When Be_Al in w-AlN (charge 0, spin 1/2, about C3v symmetry, nucleus: N with 3 Al at 1.88 to 1.89 Å, with the most spin) is calculated with PBEsol on HSE06 geometries, the ¹⁴N Fermi contact hyperfine constant is 15.6 MHz, the ¹⁴N anisotropic hyperfine constant b (A∥ = a + 2b) is 27.8 MHz, the e²Qq/h (¹⁴N) is 4.48 MHz and the local spin population from Voronoi analysis is 0.604 electrons.